First-principles data

Ga₂TeS₂ (space group Cc) was studied in r2SCAN+rVV10, where its average self-force constant of Ga equals 164 N/m, its average self-force constant of Te equals 134 N/m and its average self-force constant of S equals 139 N/m.
C6H6NO8PrS (space group P-1) was studied in r2SCAN+rVV10, where its average self-force constant of N equals 819 N/m, its average self-force constant of H equals 242 N/m, its average self-force constant of Pr equals 218 N/m, its average self-force constant of C equals 816 N/m, its average self-force constant of O equals 395 N/m and its average self-force constant of S equals 1228 N/m.
CrAsSe₄ (space group C2/m) was studied in r2SCAN+rVV10, where its average self-force constant of Cr equals 148 N/m, its average self-force constant of As equals 109 N/m and its average self-force constant of Se equals 102 N/m.
CuMg2(AsO4)2 (space group P-1) was studied in DFT (r2SCAN), where its average self-force constant of Cu equals 222 N/m, its average self-force constant of Mg equals 169 N/m, its average self-force constant of As equals 796 N/m and its average self-force constant of O equals 282 N/m.
PbMn(SO₄)₂ (space group P4₃2₁2) was studied in r2SCAN+U, where its average self-force constant of Pb equals 81 N/m, its average self-force constant of Mn equals 115 N/m, its average self-force constant of S equals 1208 N/m and its average self-force constant of O equals 351 N/m.
Ba₂ZnGeO (space group P2₁/m) was studied in r2SCAN+rVV10, where its average self-force constant of Ba equals 66 N/m, its average self-force constant of Zn equals 108 N/m, its average self-force constant of Ge equals 90 N/m and its average self-force constant of O equals 67 N/m.
Er₂SiO₄Se (space group Pbcm) was studied in DFT (r2SCAN), where its average self-force constant of Er equals 186 N/m, its average self-force constant of Si equals 731 N/m, its average self-force constant of O equals 287 N/m and its average self-force constant of Se equals 111 N/m.
Within r2SCAN+rVV10, NaGaTe₂ (space group I4/mcm) is found to have an average self-force constant of Na of 14 N/m, an average self-force constant of Ga of 122 N/m and an average self-force constant of Te of 89 N/m.
Within DFT (r2SCAN), Ca₂BiGaO₆ (space group P2₁/c) is found to have an average self-force constant of Ca of 127 N/m, an average self-force constant of Bi of 483 N/m, an average self-force constant of Ga of 220 N/m and an average self-force constant of O of 169 N/m.
ZnGa₂GeN₄ (space group I4̄2m) was studied in DFT (r2SCAN), where its average self-force constant of Zn equals 171 N/m, its average self-force constant of Ga equals 297 N/m, its average self-force constant of Ge equals 450 N/m and its average self-force constant of N equals 313 N/m.
Within DFT (r2SCAN), CsPr(CO₃)₂ (space group P1̄) is found to have an average self-force constant of Cs of 41 N/m, an average self-force constant of Pr of 218 N/m, an average self-force constant of C of 886 N/m and an average self-force constant of O of 382 N/m.
Sr₂MgAs₂ (space group Cmc2₁) was studied in r2SCAN+rVV10, where its average self-force constant of Sr equals 74 N/m, its average self-force constant of Mg equals 85 N/m and its average self-force constant of As equals 93 N/m.